Computed values

Compound; Symmetry; Case; Functional; Remark; Result
bare (101̄0) surface of GaN; -; ordered monolayer of the phosphonic acid C11H23O3P (R-PO(OH)2 → RPO3H* + H*, R = undec-10-enyl, H* on a surface anion); r2SCAN+rVV10 on rev-vdW-DF2 geometries; "not checked against measurements; a small difference, which magnifies errors; at one density or more, protons moved, so the layer isn't quite the equation's product"; "reaction energy per added molecule (on going from 2.43 to 3.04 per nm², negative if favourable) -6.3 eV; reaction energy per added molecule (on going from 3.04 to 4.06 per nm², negative if favourable) -2.9 eV"
the gas-phase protolysis SiH2Cl2 + PH3 → PH2SiH2Cl + HCl; -; -; ωB97M-V//ωB97X-D3(BJ); -; "reaction enthalpy at 298 K 75.4 kJ/mol; Gibbs energy of reaction at 100 °C and 1 bar 75.0 kJ/mol; Gibbs energy of reaction at 200 °C and 1 bar 74.6 kJ/mol; Gibbs energy of reaction at 300 °C and 1 bar 74.0 kJ/mol; Gibbs energy of reaction at 400 °C and 1 bar 73.3 kJ/mol"
amorphous oxide with a metal composition of In:Ga:Zn = 3:2:1; -; "O atom (of a hydroxyl; neighbours In at 2.11 Å (which has 5 O), Ga at 2.15 Å (5 O), In at 2.33 Å (6 O); H at 0.982 Å; 0.98 Å from the defect) at interstitial H (charge -1; as a hydroxyl; nearest metals Ga at 2.4 Å, Ga at 2.5 Å, In at 2.6 Å, In at 2.9 Å and Ga at 3.3 Å)"; DFT (r2SCAN); "not checked against measurements; a learned potential made the glass; metals trap two of the electrons, and in HSE06 such forms are almost never as stable as charge +1; without the cell's charged background, about 0.2 eV higher per unit of positive charge; with the core hole its sign may differ"; "initial-state O 1s binding-energy shift (relative to its element's mean in the defect-free film) 0.82 eV; initial-state O 1s binding-energy shift (relative to the same atom without the defect) 1.01 eV"
trigonal Al₃Pd₂; P3̄m1, No. 164; unsupported Ø 0.63 nm nanowire with [0001] axial orientation, made, modeled as a periodic Al₆Pd₄ cell of 10 atoms; DFT (r2SCAN); -; "mean change in bond length on relaxing from the ideal cut -2.0 %; largest distance between nuclei across the wire 4.7 Å"
free-standing (100) slab of polar orthorhombic (Pca21) Hf₀.₅Zr₀.₅O₂ with 6 cation layers; -; polar axis c, Hf and Zr in alternate planes, 1×2 cell, bare, doped with 1 Ta for Hf and 1 N for O per 51 Å² cell, dopants in the second cation layer at the face with the lower vacuum level before doping; PBEsol on r2SCAN+rVV10 geometries; "the same calculation in r2SCAN+rVV10 missed its lab check; the doped film is only metastable; the doped film is only metastable with the dopants in the middle"; segregation energy from the film's middle (negative if favorable) -0.139 eV per Ta
interstitial O atom near the interface of an Al₂O₃ layer on Ge(001); -; 1.5 Å into the Ge from interface 2, the lower (001) face of Ge against Al2O3, bonded to 2 Ge at charge 0, bonded to 1 Al + 2 Ge at charge -2; hybrid DFT (HSE06); "one site in one model; one charge is only metastable; not converged with the cell's size; this method missed its lab check"; "transition level above valence band of Ge (0/-1) 1.24 eV; transition level below conduction band of Ge (0/-1) -0.58 eV; transition level above valence band of amorphous Al2O3 (0/-1) 3.50 eV; transition level below conduction band of amorphous Al2O3 (0/-1) 1.94 eV; transition level above valence band of Ge (0/-2) 0.90 eV; transition level below conduction band of Ge (0/-2) -0.24 eV"
Ir(CH2CHCH2)(CO)3 adsorbed on Ir(211) precovered with 7.7 NH per nm²; -; 1.82 nm² cell; r2SCAN+rVV10//rev-vdW-DF2; "the same calculation in rev-vdW-DF2 missed its lab check on clean surfaces; an adsorbed state may be short-lived; it may split as it lands"; "adsorption energy (negative if bound) -3.80 eV; change in adsorption energy from the clean surface (positive if weaker) 0.92 eV"
interstitial O in amorphous Ga-Zn-O with an Ga/Zn atomic ratio of 1/2; -; site that relaxes to a peroxide ion in charge state 0, with one O bonded to two Ga at 1.94 and 1.94 Å and the second O to two Zn at 2.05 and 2.06 Å; HISS; "a learned potential made the glass; not checked against measurements, and a related check on crystals missed; a single hole may be bound too weakly; one site in one model"; "transition level below conduction band (0/-1) 1.55 eV; transition level above valence band (0/-1) 2.15 eV"
splitting of adsorbed C₂H₄ into adsorbed CH₂CH and one hydrogen adatom on the silicon-terminated (210) face of HfSi (axis lengths b < c < a); -; -; r2SCAN+rVV10//rev-vdW-DF2; not checked against measurements; reaction energy (each species adsorbed separately) -0.18 eV
a-In₂O₃; -; In atom (bonded to 6 O at 2.14 to 2.29 Å), melt-quench model no. 7, without defects; HSE06 on r2SCAN geometries; "such values missed their lab check, which had only other elements; a learned potential made the glass"; quadrupole coupling C_Q of ¹¹⁵In 202 MHz
amorphous In-Ga-Zn oxide (In:Ga:Zn = 2:1:3); -; "O atom (bonded to 1 In, 1 Ga and 2 Zn; 3.90 Å from the defect) at interstitial H (charge +1; as a hydroxyl; nearest metals In at 2.5 Å, In at 2.6 Å, Ga at 2.6 Å, Zn at 2.7 Å and In at 2.7 Å)"; HSE06 on r2SCAN geometries; "such values missed their lab check; a learned potential made the glass"; quadrupole coupling C_Q of ¹⁷O -2.38 MHz
4H-carborundum; -; substitutional P on the Si site neighboring a Si monovacancy, 4H polytype, charge -3, Cs symmetry, local vibrational mode: the 2nd highest of 3 found about its light atoms, mostly of atoms other than the defect's P, in a phonon gap; DFT (r2SCAN); "its lab check passed, but had no case like this; the defect has a further local mode, which wasn't calculated"; isotope shift of the harmonic wavenumber (¹³C in place of ¹²C at a C 1.85 Å from the defect's P) -16.6 cm-1
gas-phase dissociative ionization e⁻ + Sn(OH)(iPr-amd) → Sn(iPr-amd)⁺ + OH + 2 e⁻; -; iPr-amd: N,N'-diisopropylacetamidinato; r2SCAN-D4//ωB97X-D3(BJ); not checked against measurements; thermochemical threshold energy at 0 K 9.46 eV
amorphous oxide with a metal composition of In:Ga:Zn = 4:1:1; -; "In atom (bonded to 5 O; 3.61 Å from the defect) at an O vacancy (charge +2; the missing O was bonded to 4 In; nearest metals In at 2.0 Å, In at 2.6 Å, In at 2.6 Å, In at 2.7 Å and In at 3.6 Å)"; DFT (r2SCAN); "such values missed their lab check, which had only other elements; a learned potential made the glass; includes a lasting rearrangement of the glass; the sign means little, as η is near 1"; "quadrupole coupling C_Q of ¹¹⁵In 78 MHz; field-gradient asymmetry η 0.97"
Ni at the Σ5 (210)[001] symmetric tilt grain boundary in fcc Al; -; one solute atom per 0.89 nm²; DFT (r2SCAN); "this method missed its lab check; may depend on the cell's size"; segregation energy from a substitutional site in bulk Al (negative if bound) (most stable site) -0.99 eV
CHCN adsorbed on Al/Cu-terminated η2-CuAl(001) (axes b < c < a); -; -; optB88-vdW//rev-vdW-DF2; the same calculation in rev-vdW-DF2 missed its lab check; formation energy (against CH4(g), NH3(g) and H2(g)) 2.36 eV